Simulation summary

| Formula | System | Method | Remark | Result |
|---|---|---|---|---|
| methylated amorphous SiO2 as a model for SiOCH, with 2.8 Si–CH3 nm⁻² and 1.4 OH nm⁻² | (ethylcyclopentadienyl)(pyrrolyl)ruthenium adsorbed on a full inhibitor layer of acetic acid (bound by AcOH + OH* → C2H3O2* + H2O; 0.7 per nm²), 1.45 nm² periodic slab model | transition-state theory on rev-vdW-DF2//r²SCAN+rVV10 | not checked against measurements; one patch of a glass that a learned potential made; the slab may have a lower form; with estimated vibrations | decadic logarithm of the molecular desorption rate constant in s⁻¹ at 150 °C 12.2 |
| bare TiN(100) slab | bis(ethylcyclopentadienyl)ruthenium adsorbed on a full inhibitor layer of pyridine (bound by pyridine → C5H4N* + ½ H2; 4.5 per nm²), 1.78 nm² periodic slab model | transition-state theory on rev-vdW-DF2//r²SCAN+rVV10 | not checked against measurements; with estimated vibrations | decadic logarithm of the molecular desorption rate constant in s⁻¹ at 150 °C 12.4 |
| clean (0001) facet of Ru | (cyclopentadienyl)tris(dimethylamido)hafnium adsorbed on a full inhibitor layer of 1-hexyne (bound by BuCCH → C6H9* + ½ H2; 6.3 per nm²), less one molecule per cell,, 1.57 nm² periodic slab model | transition-state theory on optB88-vdW//r²SCAN+rVV10 | not checked against measurements; with estimated vibrations | decadic logarithm of the molecular desorption rate constant in s⁻¹ at 150 °C 11.1; decadic logarithm of the molecular desorption rate constant in s⁻¹ at 250 °C 12.7 |
| a-Al2O3 with an OH site density of 7.2 sites/nm² | Mo(CO)6 adsorbed on a full inhibitor layer of HCOOH (bound by HCOOH + OH* → CHO2* + H2O; 4.5 per nm²), 1.11 nm² periodic slab model | transition-state theory on rev-vdW-DF2//r²SCAN+rVV10 | not checked against measurements; one patch of a glass that a learned potential made; the slab has a lower form; with estimated vibrations | decadic logarithm of the molecular desorption rate constant in s⁻¹ at 150 °C 12.7 |
| clean (110) facet of W | bis(ethylcyclopentadienyl)ruthenium adsorbed on a full inhibitor layer of acetic acid (bound by AcOH → C2H3O2* + ½ H2; 7.4 per nm²), 1.48 nm² periodic slab model | transition-state theory on r²SCAN+rVV10 | not checked against measurements; with estimated vibrations | decadic logarithm of the molecular desorption rate constant in s⁻¹ at 150 °C 12.4 |
| amorphous Si3N4 with 4.3 NH2 and 4.3 NH per nm² | (cyclopentadienyl)tris(dimethylamido)hafnium adsorbed on a full inhibitor layer of trichloro(propyl)silane (bound by Si(nPr)Cl3 + H* → SiC3H7Cl2* + HCl; 2.6 per nm²), less one molecule per cell,, 1.16 nm² cell | transition-state theory on ωB97M-V//r²SCAN+rVV10 | not checked against measurements; one patch of a glass that a learned potential made; the slab has a lower form; with estimated vibrations | decadic logarithm of the molecular desorption rate constant in s⁻¹ at 150 °C 10.6; decadic logarithm of the molecular desorption rate constant in s⁻¹ at 250 °C 12.2 |